Simulation summary

hybrid DFT (HSE06) predicts that a molecule of O2 occupying an interstice in an amorphous oxide of In and Zn in the atomic ratio 2:1 (at a site beside a void where it rests at charge 0 as a triplet O2 molecule, with O bonded to Zn at 2.45 Å, and O bonded to In at 2.59 Å, Fermi level at the conduction band minimum, against O2 gas) (remark: a learned potential made the glass; not checked against measurements, and a related check on crystals missed; without dispersion; one site in one model; includes a lasting rearrangement of the glass) has a formation energy at charge -1 of 1.15 eV.

RPBE//rev-vdW-DF2 predicts that adsorbed C atom on N-precovered Ir(111), N precoverage 5.8 × 10¹⁴ cm⁻² (1.03 nm² cell) (remark: the same calculation in rev-vdW-DF2 missed its lab check on clean surfaces) has a formation energy with CH4(g) and H2(g) as reference states of 2.81 eV and a ΔΔE_ads vs. clean surface (positive = weaker binding) of 1.08 eV.

hybrid DFT (HSE06) gives an O vacancy near an interface of the Hf0.5Zr0.5O2/SiO2/Si(001) stack (0.9 Å into the amorphous SiO2 from interface 2, the first interface of SiO2 with Hf0.5Zr0.5O2, at a site bonded to 1 Si + 1 Zr, Fermi level at the VBM of Si, against O2 molecules) (remark: one site in one model; not checked against measurements) a formation energy of the defect with charge q = +1 of 5.92 eV and a formation energy of the defect with charge q = 0 of 5.94 eV.

optB88-vdW//rev-vdW-DF2 gives CH2CHN(CH2)CH2 adsorbed on Al-terminated Ni2Al3(10-11) (remark: the same calculation in rev-vdW-DF2 missed its lab check) a formation energy relative to CH4(g), NH3(g) and H2(g) of 2.78 eV.